Simulation summary

We ran r2SCAN meta-GGA on MoSBr (F4̄3m, No. 216) and found that its largest Pockels coefficient is 3.34 pm/V, its largest n3r is 69.0 pm/V, its largest n3r over the permittivity along the field is 8.38 pm/V and its refractive index is 2.744.